DFT results

HSE06 predicts that PtSbSe (P213) (remark: doubtful: it includes the strain energy of another functional's geometry) has a formation energy of -0.5 eV/atom.
PET-OMat-S (machine-learned potential) gives Pd5Ni5Ta2 (No. 47) a min. optical phonon freq. at Γ (imag. as negative) of 65.53 1/cm.